DFT results

compound & space group & case & functional & remark & E_f [eV] \\
\hline
In6AlSb7 & Imm2 & neutral In vacancy defect (site 2 of 3), 28-atom cell, from the pure elements & hybrid DFT (HSE06) & doubtful: it includes the strain energy of another functional's geometry & 3.3 \\
GaAl5P3As3 & Pm & neutral H interstitial, 24-atom cell, from the pure elements & SevenNet-l3i5 (machine-learned potential) & - & 0.6 \\
Rb3Mn2Br7 & I4/mmm & neutral Br vacancy defect (site 1 of 3), 24-atom cell, from the pure elements & r²SCAN+rVV10 & not the ground state & 3.8 \\
Sc3In5 & Cmmm & neutral In vacancy defect (site 2 of 3), 32-atom cell, In-rich & r²SCAN+SOC & doubtful: it includes the strain energy of another functional's geometry & 1.6 \\